crystal; system; method; remark; mean Bader charge ⟨q_O⟩ of its bonding partners before the recoil [e]
amorphous HfO2 with 6.7 OH per 100 Å², then with 6.7 OH per 100 Å² replaced by F; recoil ejection of HfF4 from the surface, whole HfF4 group kicked away from the surface along its normal, ligands shared with neighbours included, 2 Hf-O and 3 F-Hf surface bonds, Hf 1.90 Å below the topmost atom, 1.19 nm² slab cell at 0 K; r2SCAN; a learned potential made the glass; -1.27